CsAuPbTe2 (Cmme); DFT-r2SCAN; m<sub>h</sub>* (harmonic average over directions) 0.693 mₑ
cubic LiBeZrAu (F-43m); PET-MAD-S 1.6 (machine-learned potential); polycrystalline longitudinal sound velocity 4.132 km/s; S-wave velocity of the polycrystalline material 1.552 km/s; θ<sub>D</sub>^el 210.8 K